Calculated properties

Calculations on the (2 1 1) surface plane of dicobalt boride (I4/mcm) with r2SCAN meta-GGA (remark: on (211), next to Co) yield a r2SCAN activation energy for dissociation of adsorbed H2O of 0.85 eV, a kinetic barrier to dissociative adsorption of H2O gas with the r2SCAN meta-GGA of 0.19 eV, a r2SCAN energy of H2O fragments coadsorbed on neighboring sites of -0.93 eV and a transition-state energy ETS for dissociative adsorption of H2O (r²SCAN) of 0.189 eV. With r2SCAN meta-GGA, we obtain for the (1 1 0) surface plane of Cu-Hf-Sn compound Cu2HfSn (Fm-3m) (remark: on (110), O next to Hf, H to Cu and Hf) a r2SCAN activation energy for dissociation of adsorbed H2O of 0.46 eV, a transition-state energy ETS for dissociative adsorption of H2O (r²SCAN) of -0.577 eV and a r2SCAN energy of H2O fragments coadsorbed on neighboring sites of -2.30 eV. Calculations on the (10-10) surface plane of Pd7B3 (palladium boride) (P63mc) with r2SCAN meta-GGA (remark: on (10−10), next to Pd) yield a r2SCAN activation energy for dissociation of adsorbed H2O of 1.17 eV, a kinetic barrier to dissociative adsorption of H2O gas with the r2SCAN meta-GGA of 0.66 eV and a transition-state energy ETS for dissociative adsorption of H2O (r²SCAN) of 0.658 eV. With r2SCAN meta-GGA, we obtain for the (11-21) surface plane of C40 niobium digermanide (remark: on (11−21), O next to Nb, H to Ge and Nb) a r2SCAN activation energy for dissociation of adsorbed H2O of 0.84 eV, a r2SCAN energy of H2O fragments coadsorbed on neighboring sites of -0.97 eV and a transition-state energy ETS for dissociative adsorption of H2O (r²SCAN) of -0.103 eV. With r2SCAN meta-GGA, we obtain for the (2 1 0) surface plane of NbRhGe (niobium rhodium germanide) (Pnma) (remark: on (210), O next to Nb, H to Nb and Rh) a r2SCAN activation energy for dissociation of adsorbed H2O of 0.67 eV, a transition-state energy ETS for dissociative adsorption of H2O (r²SCAN) of -0.28 eV and a r2SCAN energy of H2O fragments coadsorbed on neighboring sites of -1.93 eV. Calculations on the (01-12) surface plane of Zr3N2 (zirconium nitride) (R-3c) with r2SCAN meta-GGA (remark: on (01−12), O next to Zr, H to N and Zr) yield a r2SCAN activation energy for dissociation of adsorbed H2O of 0.22 eV and a transition-state energy ETS for dissociative adsorption of H2O (r²SCAN) of -0.783 eV. Calculations on the (0 1 0) surface plane of Sr-Ni-Ga compound Sr3Ni2Ga3 (Cmcm) with r2SCAN meta-GGA (remark: on (010), O next to Sr, H to Ni and Sr) yield a r2SCAN activation energy for dissociation of adsorbed H2O of 0.08 eV, a transition-state energy ETS for dissociative adsorption of H2O (r²SCAN) of -0.868 eV and a r2SCAN energy of H2O fragments coadsorbed on neighboring sites of -2.11 eV. With r2SCAN meta-GGA, we obtain for the (0001) surface plane of hcp scandium (P63/mmc) (remark: on (0001)) a r2SCAN activation energy for dissociation of adsorbed H2O of 0.07 eV, a r2SCAN energy of H2O fragments coadsorbed on neighboring sites of -3.91 eV and a transition-state energy ETS for dissociative adsorption of H2O (r²SCAN) of -0.662 eV. Calculations on the (1 3 0) surface plane of Ti3SbN (Cmcm) with r2SCAN meta-GGA (remark: on (130), next to Ti) yield a r2SCAN activation energy for dissociation of adsorbed H2O of 0.26 eV, a r2SCAN energy of H2O fragments coadsorbed on neighboring sites of -2.29 eV and a transition-state energy ETS for dissociative adsorption of H2O (r²SCAN) of -0.53 eV. With r2SCAN meta-GGA, we obtain for the (0001) surface of Hf3Co8Ga (R3m) (remark: on the Ga side of (0001), O next to Hf, H to Co and Hf) a r2SCAN activation energy for dissociation of adsorbed H2O of 0.65 eV and a transition-state energy ETS for dissociative adsorption of H2O (r²SCAN) of -0.123 eV. Calculations on the (10-17) surface plane of Nb2Cr2C3 (niobium chromium carbide) (R-3m) with r2SCAN meta-GGA (remark: on (10−17), O next to Cr, H to C and Cr) yield a r2SCAN activation energy for dissociation of adsorbed H2O of 0.52 eV and a transition-state energy ETS for dissociative adsorption of H2O (r²SCAN) of -0.17 eV. With r2SCAN meta-GGA, we obtain for the (0 0 1) surface plane of TiNi2B4 (titanium nickel boride) (Immm) (remark: on (001), O next to Ni, H to B) a r2SCAN activation energy for dissociation of adsorbed H2O of 1.21 eV, a kinetic barrier to dissociative adsorption of H2O gas with the r2SCAN meta-GGA of 0.67 eV and a transition-state energy ETS for dissociative adsorption of H2O (r²SCAN) of 0.668 eV. Calculations on the (1 1 0) surface plane of C11b Hf2Cu with r2SCAN meta-GGA (remark: on (110), O nearest to Hf, H to Cu) yield a r2SCAN activation energy for dissociation of adsorbed H2O of 0.09 eV and a transition-state energy ETS for dissociative adsorption of H2O (r²SCAN) of -1.012 eV. With r2SCAN meta-GGA, we obtain for the (2 2 1) surface plane of Ta3Si2N (P4132) (remark: on the SiN side of (221), O next to Ta, H to N and Ta) a r2SCAN activation energy for dissociation of adsorbed H2O of 0.36 eV and a transition-state energy ETS for dissociative adsorption of H2O (r²SCAN) of -0.838 eV. Calculations on the (1 1 1) surface plane of Co7NiSi16 (cobalt nickel silicide) (Fm-3m) with r2SCAN meta-GGA (remark: on the second side of (111), O next to Si, H to Co) yield a r2SCAN activation energy for dissociation of adsorbed H2O of 0.33 eV, a kinetic barrier to dissociative adsorption of H2O gas with the r2SCAN meta-GGA of 0.05 eV and a transition-state energy ETS for dissociative adsorption of H2O (r²SCAN) of 0.05 eV. With r2SCAN meta-GGA, we obtain for the (10-10) surface plane of Hf-Fe-Ir compound Hf2Fe3Ir (P63/mmc) (remark: on (10−10), O next to Hf, H to Fe and Hf) a r2SCAN activation energy for dissociation of adsorbed H2O of 0.19 eV, a r2SCAN energy of H2O fragments coadsorbed on neighboring sites of -2.59 eV and a transition-state energy ETS for dissociative adsorption of H2O (r²SCAN) of -0.849 eV. Calculations on the (31-1) surface of Zr4BN2 (C2/m) with r2SCAN meta-GGA (remark: on (31−1), O next to Zr, H to B and Zr) yield a r2SCAN activation energy for dissociation of adsorbed H2O of 0.28 eV, a transition-state energy ETS for dissociative adsorption of H2O (r²SCAN) of -0.579 eV and a r2SCAN energy of H2O fragments coadsorbed on neighboring sites of -2.64 eV. With r2SCAN meta-GGA, we obtain for the (2 0 -1) surface plane of In5Se (indium selenide) (C2/m) (remark: on the In2Se side of (20−1), next to In) a r2SCAN activation energy for dissociation of adsorbed H2O of 1.23 eV, a kinetic barrier to dissociative adsorption of H2O gas with the r2SCAN meta-GGA of 0.89 eV, a r2SCAN energy of H2O fragments coadsorbed on neighboring sites of 0.03 eV and a transition-state energy ETS for dissociative adsorption of H2O (r²SCAN) of 0.891 eV. Calculations on the (1 1 0) surface plane of NiPdSi2 (nickel palladium silicide) (Pmc21) with r2SCAN meta-GGA (remark: on (110), nearest to Si) yield a r2SCAN activation energy for dissociation of adsorbed H2O of 0.33 eV and a transition-state energy ETS for dissociative adsorption of H2O (r²SCAN) of -0.16 eV.